DFT results

| Compound | Space group | Case | Functional | Remark | Result |
|---|---|---|---|---|---|
| CuCdHgGaS4 | I-4 | - | WC | doubtful: it includes the strain energy of another functional's geometry | enthalpy of formation -0.5 eV per atom |
| La2CuIrAs2O2 | P-4m2 | -4.5% biaxial strain in the (001) plane, other dimensions held | TM | - | density of states within about 0.2 eV of the Fermi energy 0.468 states/eV per atom |
| NbSe | P-6m2 | - | RPA@r2SCAN | - | enthalpy of formation -0.7 eV per atom |
| Ga2TaPO8 | Cmmm | at p = 6 GPa | PBEsol | - | orientationally averaged effective hole mass (harmonic average) 1.874 m0 |
| LaIrZn | P-62m | - | optB86b-vdW | - | density of states within about 0.2 eV of the Fermi energy 0.482 states/eV per atom |
| AsSb3S3Te3 | Pm | - | rev-vdW-DF2 | - | enthalpy of formation -0.2 eV per atom |
| Cu3CS4 | I-42m | -0.5% uniaxial strain along [001] | HSE06 | - | energy difference ΔE with respect to the unstrained lattice 0.058 meV/atom; uniaxial stress σ (positive in tension) -0.348 GPa |
| GaBN2 | P-6m2 | at p = 2 GPa | r2SCAN+D3(BJ) | doubtful | orientationally averaged effective hole mass (harmonic average) 0.512 m0 |